First-principles data

InGeSe3 [P-31m], (0001) face
functional: r2SCAN+rVV10
IP: 6.19 eV

magnesium gallium aluminum telluride MgGaAlTe4 [I-4], (100) face
functional: r²SCAN
IP: 5.60 eV

TmVO4 [I41/a], (001) surface
functional: r²SCAN
remark: 4f levels left out
IP: 7.72 eV

NiMnO2F2 [P2/c], (010) face
functional: r2SCAN+U
IP: 6.77 eV